DFT results

| crystal | symmetry | method | energy of formation [eV per atom] |
|---|---|---|---|
| CrNaO4Sn | Pm, monoclinic | r2SCAN | -2.04 |
| CaMo2O7 | Cmc21, orthorhombic | r²SCAN+U | -2.22 |